Computed values

hexagonal tantalum niobium vanadium nitride (Ta$_3$NbV$_2$N$_6$) (P$\bar{6}$)
functional: hybrid DFT (HSE06)
electronic DOS in a window of about ±0.4 eV centered on the Fermi energy: 0.131 states/eV per atom

triclinic Pt$_2$S$_2$SeTe (P1)
functional: DFT (r2SCAN)
electronic DOS in a window of about ±0.4 eV centered on the Fermi energy: 0.228 states/eV per atom

rhombohedral F$_2$HTl (R$\bar{3}$m)
functional: DFT (LDA)
⟨ε$_∞$⟩: 2.440
static refractive index n(0) averaged over directions: 1.562
optical anisotropy Δn (n$_e$ − n$_o$): -0.036

tetragonal intermetallic LaLiBi$_2$ (P4/nmm)
functional: DFT-PBEsol
remark: doubtful
electronic DOS in a window of about ±0.2 eV centered on the Fermi energy: 0.313 states/eV per atom

tetragonal SSr$_3$Te$_2$ (I4/mmm)
functional: DFT-PBEsol
calculated energy gap: 1.55 eV

Na2Ag2TiS4 (C222)
functional: hybrid DFT (HSE06)
remark: without LO-TO splitting
ω$_{max}$(Γ): 422 cm^-1

trigonal ordered Sn$_{0.25}$Si$_{0.75}$ (P$\bar{3}$m1), uniaxial [0001] strain of +1.5%
functional: DFT (r2SCAN)
softest optical mode frequency at q = 0 (negative if unstable): 52.15 cm^-1
isotropic average of the lattice thermal conductivity tensor at room temperature: 53.26 W m-1 K-1
phonon thermal conductivity perpendicular to the c-axis at room temperature: 62.24 W m-1 K-1
κ$_{ph}$ ∥ c at room temperature: 35.31 W m-1 K-1
mean phonon thermal conductivity κ$_{ph}$ at room temperature, excluding phonon-isotope scattering: 61.14 W m-1 K-1

Ca2Pd3Ga (R-3m)
functional: DFT (r2SCAN)
electron-phonon resistivity at 300 K: 15.3 uOhm cm